Compound & Symmetry & Functional & Remark & Formation energy per atom [eV atom⁻¹] \\
\hline
FrBa2F5 & I4/mmm & PBEsol+SOC & doubtful: it includes the strain energy of another functional's geometry & -3.44 \\
Cd$_{2}$Zn$_{2}$S$_{3}$Se & Pmm2, #25 & PET-OMat-S (machine-learned potential) & - & -0.70 \\
magnesium zinc sulfide Mg$_{2}$Zn$_{3}$S$_{5}$ & Imm2, #44 & HSE06 & doubtful: it includes the strain energy of another functional's geometry & -1.20 \\
hafnium tungsten boride HfW$_{3}$B$_{4}$ & Pmm2, #25 & optB88-vdW & doubtful: it includes the strain energy of another functional's geometry & -0.45 \\